Computed values

Br<sub>3</sub>IRb<sub>4</sub> in Pm-3m, no. 221 by PET-OMAD-S (machine-learned potential) → bulk modulus 13 GPa